Q: What does r2SCAN give for AtCaHO in C2/m?
A: The heat of formation is -2.02 eV/atom.